With r²SCAN+rVV10, we obtain for C10H9ClN4OS in #2 a NN H–N separation of 1.02 Å, a NN C–H separation of 1.08 Å, a NN C–O separation of 1.23 Å, a NN C–N separation of 1.30 Å, a dNN(C–C) of 1.39 Å and a NN C–S separation of 1.66 Å. With r²SCAN+U, we obtain for Cs2CoTeO6 in #12 a NN Co–O separation of 1.90 Å, a NN Te–O separation of 1.93 Å and a NN Cs–O separation of 3.21 Å. With r²SCAN+rVV10, we obtain for CuHTe in P-1 a dNN(H–H) of 0.75 Å and a NN Cu–Te separation of 2.59 Å. With r2SCAN, we obtain for ZrCuSi in P4/nmm a NN Cu–Si separation of 2.43 Å and a NN Zr–Si separation of 2.76 Å. With r²SCAN+rVV10, we obtain for Y8CuAs3Te4 in R-3m a NN Y–Cu separation of 2.83 Å, a NN Y–As separation of 2.86 Å and a NN Y–Te separation of 3.10 Å. With r²SCAN+U, we obtain for erbium nickelate (ErNiO3) in #14 a NN Ni–O separation of 1.88 Å and a NN Er–O separation of 2.21 Å. With r²SCAN+U, we obtain for Na2Cu2B12O21 in #15 a NN B–O separation of 1.35 Å, a NN Cu–O separation of 1.95 Å and a NN Na–O separation of 2.33 Å. Calculations on Rb4AsH in C2/c with r²SCAN+rVV10 yield a NN Rb–H separation of 3.04 Å and a NN Rb–As separation of 3.41 Å. With r2SCAN, we obtain for YbCuGe in #194 a NN Cu–Ge separation of 2.41 Å and a NN Yb–Cu separation of 3.07 Å. With r²SCAN+rVV10, we obtain for C10H6Cl4CuI2N2 in #12 a NN Cu–Cl separation of 2.30 Å. With r2SCAN, we obtain for Ti2NbRh3 in #123 a NN Ti–Rh separation of 2.60 Å and a NN Nb–Rh separation of 2.86 Å. Calculations on MgAu6Ga in #123 with r2SCAN yield a dNN(Au–Au) of 2.88 Å, a NN Au–Ga separation of 2.88 Å and a NN Mg–Au separation of 2.88 Å. With r2SCAN, we obtain for NiAl6 in Cmcm a NN Ni–Al separation of 2.43 Å. With r²SCAN+rVV10, we obtain for BaSr2SbN in #123 a NN Sr–N separation of 2.61 Å, a NN Ba–N separation of 2.71 Å and a NN Ba–Sb separation of 3.68 Å. With r2SCAN, we obtain for Sc4PdAu2Ga in R-3m a NN Sc–Pd separation of 2.85 Å, a NN Sc–Au separation of 2.86 Å and a NN Sc–Ga separation of 2.93 Å. Calculations on ZrCr6P4 in #187 with r2SCAN yield a NN Cr–P separation of 2.33 Å and a NN Zr–P separation of 2.78 Å. Calculations on Sc2TaRh3 in Cmmm with r2SCAN yield a NN Ta–Rh separation of 2.68 Å and a NN Sc–Rh separation of 2.78 Å. With r2SCAN, we obtain for Eu3Y(PO4)4 in #8 a NN P–O separation of 1.54 Å, a NN Y–O separation of 2.33 Å and a NN Eu–O separation of 2.35 Å. Calculations on V2PtGe in #123 with r2SCAN yield a NN Pt–Ge separation of 2.65 Å and a dNN(V–V) of 2.65 Å. Calculations on NiIr2 in #62 with r2SCAN yield a NN Ni–Ir separation of 2.61 Å and a dNN(Ir–Ir) of 2.62 Å. Calculations on MgZn8 in #139 with r2SCAN yield a dNN(Zn–Zn) of 2.67 Å and a NN Mg–Zn separation of 2.80 Å. Calculations on magnesium tungstate (MgWO4) in #15 with r2SCAN yield a NN W–O separation of 1.78 Å and a NN Mg–O separation of 1.99 Å. Calculations on K3NpPu3S8 in #166 with r²SCAN+rVV10 yield a NN Np–S separation of 2.71 Å, a NN Pu–S separation of 2.80 Å and a NN K–S separation of 3.20 Å. With r2SCAN, we obtain for Ca3GeO in #62 a NN Ca–O separation of 2.37 Å and a NN Ca–Ge separation of 3.09 Å.